According to PET-OMat-S (machine-learned potential), a (010)-oriented AlN3Sc2 surface in C2/c (t_film = 9.3 Å) has a surface energy γ of 2.35 J/m^2.
At the DFT (PBEsol) level, a (110)-oriented Ag2AlCu2 surface in I4mm (t_film = 4.2 Å) shows a surface energy γ of 1.27 J/m^2.
At the SevenNet-0 (machine-learned potential) level, the (100) surface of MnFe6 in C2/m (8.9 Å film) shows a surface energy γ of 1.72 J/m^2.
At the DFT (PBEsol) level, a (11-20)-oriented C2GePb3 surface in P3m1 (t_film = 7.8 Å) shows a surface energy γ of 0.62 J/m^2.
At the r2SCAN meta-GGA level, a (001)-oriented face-centered cubic ytterbium surface (t_film = 5.4 Å) shows a surface energy γ of 0.51 J/m^2.
According to revPBE, a (001)-oriented Hf2N3Nb surface in Immm (t_film = 4.7 Å) (remark: doubtful: it includes the strain energy of another functional's geometry) has a surface energy γ of 2.59 J/m^2.
According to DFT (PBEsol), the (001) surface of Ru2Sb2TeS in P21 (18.0 Å film) (remark: doubtful: it includes the strain energy of another functional's geometry) has a surface energy γ of 1.73 J/m^2.
At the DFT (PBE) level, a (11-20)-oriented BeSTeZn surface in R3m (t_film = 7.8 Å) shows a surface energy γ of -0.07 J/m^2.